Q: What does LDA give for ordered Si0.5Ge0.5 in R-3m, no. 166 (-1.5% biaxial strain in the (11-20) plane)?
A: The volume is 20.1 Å³ per atom.

Task: estimate the GW (G₀W₀@PBE) result for ordered CdSe0.5Te0.5 in P3m1, no. 156.
Answer: calculated band gap 0.76 eV